We ran r²SCAN on Ti6Cu4InPb5 (space group #38) (remark: doubtful: the cell and its end members may not have kept one structure) and found that its ΔE_mix vs. P-62m Ti3Cu2In3 and P-62m Ti3Cu2Pb3 is 3.958 meV/atom.
When Ti6Cu4In3Pb3 (space group #38) is calculated with optB86b-vdW (remark: doubtful: it includes the strain energy of another functional's geometry), the ΔE_mix vs. P-62m Ti3Cu2In3 and P-62m Ti3Cu2Pb3 is -8.258 meV/atom.